r²SCAN gives amorphous ZrO2/Al2O3-doped HfO2 (11 mol% ZrO2 and 10.5 mol% Al2O3) (remark: a learned potential made the glass) a static k value of 17.9.
r²SCAN gives amorphous Zr58Ta30Si12 oxide (remark: a learned potential made the glass) a static k value of 19.1.
r²SCAN+rVV10 gives a-Se41Ge23As18Te18 (remark: a learned potential made the glass) a density of 4.632 g/cm³, a Young's modulus (Y) of 18.7 GPa, a mean coordination of 2.64, an average bond distance of 2.473 angstrom and a formation energy of -0.0748 eV atom⁻¹.
r²SCAN with HSE06's shift gives a-Te42Sb25Ge23Se10 (remark: a learned potential made the glass) a refractive index (1550 nm) of 4.927.
r²SCAN+rVV10 predicts that amorphous Si62K22P11Mg5 oxide (remark: a learned potential made the glass) has a density of 2.264 g/cm³, a Young's modulus (Y) of 42.3 GPa, a mean cation coordination number of 4.56, an average bond distance of 2.012 angstrom and a formation energy of -2.81 eV atom⁻¹.
r²SCAN predicts that amorphous CaO-doped SiO2 (7 mol% CaO) (remark: a learned potential made the glass) has a static k value of 4.59.
r²SCAN predicts that a-Hf0.67Y0.33OxNy (N/(N+O) = 0.22) (remark: a learned potential made the glass) has a static k value of 20.3.
r²SCAN predicts that Co39B34Fe27 amorphous alloy (remark: a learned potential made the glass) has a density of 7.544 g/cm³, a mean coordination of 11.9, an average bond distance of 2.354 angstrom and a formation energy of -0.0372 eV atom⁻¹.
r²SCAN gives Fe74Nb14Co12 amorphous alloy (remark: a learned potential made the glass) a density of 7.997 g/cm³, a mean coordination of 12.7, an average bond distance of 2.637 angstrom and a formation energy of 0.116 eV atom⁻¹.
r²SCAN with HSE06's shift predicts that a-Ta2O5-Ga2O3 (27 mol% Ga2O3, balance Ta2O5) (remark: a learned potential made the glass) has a calculated optical band gap (Tauc) of 4.80 eV and a refractive index (633 nm) of 2.013.
r²SCAN+rVV10 gives a-Y2O3-Al2O3-Ta2O5-BaO (25.4 mol% Y2O3, 22 mol% Al2O3 and 22 mol% Ta2O5, balance BaO) (remark: a learned potential made the glass) a density of 5.681 g/cm³, a Young's modulus (Y) of 84.5 GPa, a mean cation coordination number of 5.91, an average bond distance of 2.240 angstrom and a formation energy of -3.39 eV atom⁻¹.
r²SCAN+rVV10 predicts that a-Al2O3-Ta2O5-SiO2 (31.6 mol% Ta2O5 and 24.6 mol% SiO2, balance Al2O3) (remark: a learned potential made the glass) has a density of 5.095 g/cm³, a Young's modulus (Y) of 107 GPa, a mean cation coordination number of 4.82, an average bond distance of 1.849 angstrom and a formation energy of -3.08 eV atom⁻¹.
r²SCAN gives a-Ge36Se35As29 (remark: a learned potential made the glass) a static k value of 14.3.
r²SCAN predicts that amorphous Fe75B16Ta9 (remark: a learned potential made the glass) has a density of 8.736 g/cm³, a mean coordination of 12.2, an average bond distance of 2.530 angstrom and a formation energy of 0.0525 eV atom⁻¹.
r²SCAN with HSE06's shift gives a-Zr0.65Hf0.27Ge0.08O2 (remark: a learned potential made the glass) a calculated optical band gap (Tauc) of 5.09 eV and a refractive index (633 nm) of 2.141.
r²SCAN+rVV10 predicts that a-Si0.79Al0.21OxNy (N/(N+O) = 0.21) (remark: a learned potential made the glass) has a density of 2.669 g/cm³, a Young's modulus (Y) of 121 GPa, a mean cation coordination number of 4.05, an average bond distance of 1.686 angstrom and a formation energy of -2.53 eV atom⁻¹.